Computed values

At the RPBE level, a (100)-oriented surface of NbSiSb (P4/nmm, #129) (slab: large) shows an adsorption energy of O by RPBE of -0.90 eV.
According to r²SCAN+rVV10, ordered In0.875Al0.125As (P213, #198) has a shear modulus of 30 GPa and a Young's modulus of 78 GPa.
According to r²SCAN+U, Li4Co5Ge3O16 (P2, #3) has a magnetic moment of 0.00 μB per atom.
At the r²SCAN+rVV10 level, Al2TiSe4 (P-3m1, #164) shows a calculated band gap of 0.00 eV.
At the r²SCAN level, a (101)-oriented surface of La4O5Te (I-4m2, #119) shows a surface energy of 0.72 J/m².
According to r²SCAN+rVV10, NaCa4GaAs2Te3 (P21/c) has a formation energy of -1.42 eV per atom.
At the r²SCAN level, Ti2FeIn2 (I4/mmm, #139) shows a largest atomic moment of 1.94 μB, a magnetisation of 0.00 T and a size of the spin polarisation at Fermi level of 0.00 %.
At the r²SCAN level, barite (BaSO4) shows a density of 4.45 g/cm³, an energy above competing phases of -156 meV/atom and a cohesive energy of 5.15 eV/atom. In the lab, BaSO4 (Pnma) shows a density of 4.473 g/cm³ (barite, single crystal, 298 K) and a cohesive energy of 2929 kJ/mol (298.15 K, enthalpy of atomisation at 298 K).
According to r²SCAN, a (001)-oriented surface of Ni25Bi15S16 (Pm, #6) (remark: on the Ni side of (001), next to Ni) has a transition-state energy for splitting H2 in r2SCAN of 0.28 eV and an energy of H2's fragments side by side in r2SCAN of 0.13 eV.
According to r²SCANh, Ag15CuB16O32 (P1, #1) has a calculated band gap of 2.40 eV.
According to r²SCAN, LaThSc2Ge2 (P4/mmm, #123) has a calculated band gap of 0.00 eV.
According to G0W0@r²SCAN, V2W2O11 (P-1, #2) has a calculated band gap by G0W0 of 2.34 eV.